Computed values

| formula | symmetry | case | functional | remark | residual (zero-temperature) resistivity [μΩ-cm] | ρ_res/c (c = defect concentration) [μΩ cm per % of sites] |
|---|---|---|---|---|---|---|
| Al3Ir | P63/mmc | random substitution of iridium by aluminum, concentration 25% on the iridium sublattice, 6.2 per 100 sites overall, frozen ions, orientationally averaged | r²SCAN + Kubo-Greenwood on PBEsol geometries | not checked against measurements; over 15% unsure, as the sampled cells differ; the perfect host distorts too; the lattice partly rebuilt itself on relaxing; a cell changed shape, which a film might not allow | 134 | 21 |